First-principles data

Task: estimate the HSE06 result for a F_{i}-F_{O} pair in c-diindium trioxide (charge +1, spin 1/2, about C1 symmetry, nucleus: In with 6 O at 2.11 to 2.21 Å, 4.52 Å from the atom with the most spin).
Answer: NQCC of ¹¹⁵In -134 MHz, electric field gradient asymmetry parameter 0.17, Voronoi spin population of the atom -0.001 electrons, net s-electron spin within the atom's projector augmented-wave sphere -0.007 electrons, atomic p spin population ρp (PAW sphere) -0.002 electrons and d contribution to the site's PAW-sphere spin magnetisation 0.009 electrons

Task: estimate the r2SCAN+rVV10 result for bis(cyclopentadienyl)ruthenium adsorbed on a full inhibitor layer of butanal (bound by butanal → C4H7O* + ½ H2; 3.8 per nm²) on clean Ru(0001) surface (1.57 nm² cell).
Answer: nearest-neighbor distance from the molecule's H to inhibitor O 2.51 Å, h(Ru) of the precursor above the uppermost heavy atom of the unperturbed layer 2.3 Å and adsorbate net charge from Bader analysis 0.02 e

Task: estimate the r2SCAN-D4/SMD//B3LYP-D4 result for the aqueous cleavage of the Si-O bond of Si(OSi(OH)3)(OH)2-OSi(OH)3 (a cluster model of SiO2) by water (3 further explicit waters, in pure water, associative path) (remark: this method missed its lab check).
Answer: ΔG‡ at 25 °C (maximum rise in G from the reactants or any prior minimum) 78.5 kJ/mol and log10(k_Eyring/s⁻¹) per bond at 25 °C in pure water -1.0

Task: estimate the CCSD(T)//ωB97X-D3(BJ) result for the vapor-phase conversion of RuF5 and SiH3 into RuF4 and SiH3F by an abstraction mechanism (remark: the same calculation in ωB97M-V missed its lab check on transition metals' reaction enthalpies).
Answer: enthalpy of reaction at 298 K -396.0 kJ/mol

Task: estimate the r2SCAN-D4//ωB97X-D3(BJ) result for the gas-phase dissociative ionization e⁻ + BOCl2 → BOCl + Cl⁺ + 2 e⁻ (remark: not checked against measurements).
Answer: thermodynamic threshold (T = 0 K) 14.40 eV

Q: What does LDA give for a rutile TiO2 supercell (8 formula units) containing 1 oxygen vacancy and 2 Sc substituting for Ti (lowest arrangement found, (101) film clamped to the lattice of SnO2, space group P1, the ideal rutile cell's axes, single domain at 0 K and fixed strain) (remark: the same calculation in r2SCAN+rVV10 missed its lab check; undoped rutile TiO2 comes out much too soft)?
A: The lowest principal static k-value is 17.9, the intermediate principal value of the static permittivity tensor is 39.4 and the static dielectric constant κ along the highest-permittivity principal axis is 96.2.

Task: estimate the PBEsol result for fcc Al Σ9 (221)[1-10] symmetrical tilt grain boundary with Cu impurity (one solute atom per 0.96 nm²) (remark: only its sign in r2SCAN was checked against measurements).
Answer: Rice-Wang embrittlement energy per solute atom, signed negative for embrittlers and positive for cohesion enhancers, solute at its lowest-energy site on either fracture surface 0.29 eV

Task: estimate the r2SCAN result for an O atom (neighbours Zn at 2.02 Å (which has 4 O), In at 2.18 Å (6 O), In at 2.19 Å (5 O), In at 2.23 Å (6 O); 2.67 Å from the defect) at interstitial H (charge -1; as H on metal; nearest metals Zn at 1.7 Å, Zn at 1.8 Å, In at 2.2 Å, Zn at 3.3 Å and Zn at 3.3 Å) in a-In-Zn-O (cation ratio In:Zn = 1:1) (remark: not checked against measurements; a learned potential made the glass; usually not the lowest form at this charge; includes a lasting rearrangement of the glass; without the cell's charged background, about 0.2 eV higher per unit of positive charge; with the core hole its sign may differ).
Answer: O 1s binding energy shift in the initial-state approximation, relative to the O mean in the pristine film -0.56 eV and ΔEB(O 1s, initial state) with respect to the same site in the defect-free cell -0.48 eV

Task: estimate the r2SCAN result for an O atom (bonded to 1 In, 1 Ga and 2 Zn; 3.50 Å from the defect) at an O vacancy (charge +2; the missing O was bonded to 2 In, 1 Ga and 1 Zn; nearest metals Ga at 2.1 Å, In at 2.4 Å, Zn at 2.6 Å, In at 2.8 Å and Zn at 3.2 Å) in amorphous form of InGaZnO4 (remark: not checked against measurements; a learned potential made the glass; includes a lasting rearrangement of the glass; without the cell's charged background, about 0.2 eV higher per unit of positive charge; with the core hole its sign may differ).
Answer: O 1s binding energy shift in the initial-state approximation, relative to the O mean in the pristine film 0.08 eV and ΔEB(O 1s, initial state) with respect to the same site in the defect-free cell 0.16 eV

Task: estimate the r2SCAN+rVV10//rev-vdW-DF2 result for the reaction Cu(cod)* → Cu(cyclo[CCH2CH2CHCHCH2CH2CH])* + H* on Al-terminated θ-CuAl2(001) (cod: 1,5-cyclooctadiene) (remark: this method puts whole depositions too far uphill; the surface itself rearranges).
Answer: reaction energy E_rxn, non-interacting separate adsorbates 0.52 eV

Task: estimate the transition-state theory on r2SCAN+rVV10 result for the reaction Ge2H6(g) → GeH3* + GeH3* (dissociative adsorption) at the two atoms of one dimer (bare Si and bare Si) on otherwise H-covered Si(001)-2×1, with one C atom just under the site (2.36 nm² cell) (remark: this method missed its lab check on barriers; a lower path may exist).
Answer: log10 of the surface reaction rate constant in s⁻¹, starting from the adsorbed state, at 800 °C 8.1 and log10 of the surface reaction rate constant in s⁻¹, starting from the adsorbed state, at 1000 °C 8.7

Q: What does rev-vdW-DF2//r2SCAN+rVV10 give for Ta(NtBu)(NEt2)3 adsorbed on bare Si(100), with buckled dimers (p(2×2)) (coverage 0.42 per nm², reacted: split into TaC12H29N3 (on Si) and C4H10N (on Si), 1 Ta-N bond opened) (remark: the same calculation in r2SCAN+rVV10 missed its lab check; other products may be lower)?
A: The reactive adsorption energy relative to the gas-phase molecule (negative = exothermic) is -3.47 eV.